DFT results

free-standing (100) film of 6 cation layers cut from body-centred tetragonal (P42/mnm) GaN, indexed with a = 5.5 Å, b = 5.5 Å, c = 3.2 Å, (2×1) slab, each surface with 4 adsorbed H2O per 35 Å²
functional: r2SCAN on r2SCAN+rVV10 geometries
remark: not checked against measurements
energy relative to the bulk wurtzite (P63mc) phase and free H2O at 0 K: -147.4 meV per cation
energy of the crystal that it was cut from relative to the bulk wurtzite (P63mc) phase: 112.8 meV per cation